r²SCAN gives the (010) facet of Y3Si5ON9 (space group Pbcm) (terminated by SiO (out of SiON2) over 2 N, from the bulk band edges) an ionization potential of 5.79 eV.